Calculated properties

Au (Fm-3m, No. 225), Cl interstitial, Cl at its preferred site, with 4 Au in its coordination shell by r²SCAN → Cl vibrational energy ħω (lowest of three modes, frozen host lattice) 33 meV, second-lowest of the three local vibrational mode energies of Cl (host atoms fixed) 33 meV, highest Cl vibrational frequency ħω in the rigid-lattice approximation 33 meV
IrO2 (P4_2/mnm, No. 136), bound Cl–vacancy pair, with the vacancy on the Ir site,, Cl at a site neighboring 4 O by r²SCAN → Cl vibrational energy ħω (lowest of three modes, frozen host lattice) 31 meV, second-lowest of the three local vibrational mode energies of Cl (host atoms fixed) 31 meV, highest Cl vibrational frequency ħω in the rigid-lattice approximation 38 meV